RPBE on rescaled r2SCAN geometries predicts that the substitutional-interstitial Ti-B pair (Ti on the Ru site) in elemental ruthenium (Ru) (P6<sub>3</sub>/mmc, no. 194) (separated by 2.12 Å, 2 host atoms adjacent to both, 5 Ru around B, 96-site supercell) (remark: not checked against measurements) has a binding energy (positive if they attract) of 0.133 eV.
RPBE on rescaled r2SCAN geometries gives the complex of substitutional Cu_Al with off-centre S_Al in aluminium (Al) (Fm-3m, no. 225) (supercell of 108 sites, pair distance 3.86 Å, ideal sites 3.99 Å apart, 2 shared host neighbours, S with 3 neighbouring Al) (remark: the same calculation in r2SCAN missed its lab check on indium's pairs in Cu and Ag; may include binding to the vacancy beside S; may not be converged with the k-mesh) a binding energy (positive if they attract) of -0.010 eV.
r2SCAN meta-GGA gives the substitutional-interstitial Ni-H pair (Ni on the Cu site) in copper (Cu) (Fm-3m, no. 225) (separated by 1.64 Å, 4 host atoms adjacent to both, 5 Cu around H, 108-site supercell) (remark: not checked against measurements) a binding energy (positive if they attract) of 0.188 eV.
r2SCAN meta-GGA predicts that the substitutional Ti-Cl pair (both on Mo sites) in molybdenum (Mo) (Im-3m, no. 229) (108 atoms in the defect-free supercell) (remark: this method missed its lab check on indium's pairs in Cu and Ag) has a binding energy (of the most stable configuration found, positive if they attract) of 0.232 eV.